Computed values

## Sc5SnSi2 [I4/mcm]
r2SCAN results
product of resistivity and electron mean free path along the least favourable axis: 27.5 ×10⁻¹⁶ Ω m²
transport spin polarization: 18 %

## In$_3$Ag$_{12}$Cu [P4/mmm]
r2SCAN results
product of resistivity and electron mean free path along the least favourable axis: 12.4 ×10⁻¹⁶ Ω m²

## LaGa3Ge [Cmcm]
r2SCAN results
product of resistivity and electron mean free path along the least favourable axis: 19.7 ×10⁻¹⁶ Ω m²

## Cu$_2$Ni$_7$La$_3$ [R$\bar{3}$m]
r2SCAN results
product of resistivity and electron mean free path along the least favourable axis: 23.2 ×10⁻¹⁶ Ω m²

## Rh$_3$La$_6$P [P2$_1$/m]
r2SCAN results
product of resistivity and electron mean free path along the least favourable axis: 60.7 ×10⁻¹⁶ Ω m²

## Zr$_2$Te$_3$ [C2/m]
r2SCAN+rVV10 results
product of resistivity and electron mean free path along the least favourable axis: 83.9 ×10⁻¹⁶ Ω m²

## SnInRh$_4$Mg$_2$ [P4/mmm]
r2SCAN results
product of resistivity and electron mean free path along the least favourable axis: 23.3 ×10⁻¹⁶ Ω m²

## Ir$_2$Rh$_7$La$_3$ [R$\bar{3}$m]
r2SCAN results
product of resistivity and electron mean free path along the least favourable axis: 15.4 ×10⁻¹⁶ Ω m²

## SrCuGe [Imm2]
r2SCAN results
product of resistivity and electron mean free path along the least favourable axis: 50.5 ×10⁻¹⁶ Ω m²

## IrTbGe [Pnma]
r2SCAN results
product of resistivity and electron mean free path along the least favourable axis: 34.5 ×10⁻¹⁶ Ω m²

## Fe3Al [I4/mmm]
r2SCAN results
product of resistivity and electron mean free path along the least favourable axis: 13.1 ×10⁻¹⁶ Ω m²
transport spin polarization: 77 %

## AlAgSbS$_4$ [Imma]
r2SCAN results
product of resistivity and electron mean free path along the least favourable axis: 43.2 ×10⁻¹⁶ Ω m²

## Mg2CoAuN [P4/mmm]
r2SCAN results
product of resistivity and electron mean free path along the least favourable axis: 43.2 ×10⁻¹⁶ Ω m²

## ZnPt$_6$Fe$_5$ [C2/m]
r2SCAN results
product of resistivity and electron mean free path along the least favourable axis: 17.5 ×10⁻¹⁶ Ω m²
transport spin polarization: 75 %

## Y5Zn2In [I4/mcm]
r2SCAN results
product of resistivity and electron mean free path along the least favourable axis: 35.1 ×10⁻¹⁶ Ω m²
transport spin polarization: -17 %

## InPt$_2$Ge$_2$ [C2/m]
r2SCAN results
product of resistivity and electron mean free path along the least favourable axis: 22.4 ×10⁻¹⁶ Ω m²

## AlIn$_4$Hf$_5$ [P4/mmm]
r2SCAN results
product of resistivity and electron mean free path along the least favourable axis: 49.9 ×10⁻¹⁶ Ω m²

## GaCoEr [Pnma]
r2SCAN results
product of resistivity and electron mean free path along the least favourable axis: 38.5 ×10⁻¹⁶ Ω m²

## TaRuAu [I4mm]
r2SCAN results
product of resistivity and electron mean free path along the least favourable axis: 173 ×10⁻¹⁶ Ω m²

## ZnPt$_6$V [P4/mmm]
r2SCAN results
product of resistivity and electron mean free path along the least favourable axis: 16.8 ×10⁻¹⁶ Ω m²

## Sn$_2$La$_8$Si [C2/m]
r2SCAN results
product of resistivity and electron mean free path along the least favourable axis: 33.9 ×10⁻¹⁶ Ω m²
transport spin polarization: 3 %

## Al$_2$GaRhSc$_3$Si$_2$ [Amm2]
r2SCAN results
product of resistivity and electron mean free path along the least favourable axis: 30.7 ×10⁻¹⁶ Ω m²

## V14CrIr [Cmmm]
r2SCAN results
product of resistivity and electron mean free path along the least favourable axis: 10.6 ×10⁻¹⁶ Ω m²
transport spin polarization: -1 %

## TaTi$_2$Sr$_3$O$_9$ [P$\bar{3}$m1]
r2SCAN+U results
product of resistivity and electron mean free path along the least favourable axis: 433 ×10⁻¹⁶ Ω m²

## FeMn$_4$V$_3$ [P4/mmm]
r2SCAN results
product of resistivity and electron mean free path along the least favourable axis: 27.0 ×10⁻¹⁶ Ω m²
transport spin polarization: 3 %

## Pt$_2$RhFe$_3$ [P4/mmm]
r2SCAN results
product of resistivity and electron mean free path along the least favourable axis: 18.5 ×10⁻¹⁶ Ω m²

## AgZr$_2$Sc [P4mm]
r2SCAN results
product of resistivity and electron mean free path along the least favourable axis: 25.5 ×10⁻¹⁶ Ω m²

## Al$_3$Co$_4$Sc [P4/mmm]
r2SCAN results
product of resistivity and electron mean free path along the least favourable axis: 42.4 ×10⁻¹⁶ Ω m²

## Ag$_5$MgSr$_6$ [Immm]
r2SCAN results
product of resistivity and electron mean free path along the least favourable axis: 15.4 ×10⁻¹⁶ Ω m²

## Pt$_2$Pd$_2$NiTi [Pmc2$_1$]
r2SCAN results
product of resistivity and electron mean free path along the least favourable axis: 30.4 ×10⁻¹⁶ Ω m²
transport spin polarization: 20 %

## Mg2NiPd [P4/mmm]
r2SCAN results
product of resistivity and electron mean free path along the least favourable axis: 12.1 ×10⁻¹⁶ Ω m²
transport spin polarization: 34 %

## RhY$_2$Sb [Amm2]
r2SCAN results
product of resistivity and electron mean free path along the least favourable axis: 159 ×10⁻¹⁶ Ω m²